Crystal & System & Theory & Remark & Removal energy at the easiest site found, with any ligands taken from the surface [eV] \\
\hline
(2×1)-reconstructed Si(100) with OH/H-capped dimers (one of each per dimer, every OH on the same side of the row) after OH→F exchange of 2.5 per nm² & removal of one surface atom as SiF2(g), 1.18 nm² surface cell & rev-vdW-DF2//r2SCAN+rVV10 & not checked against measurements; an upper bound & 4.47 \\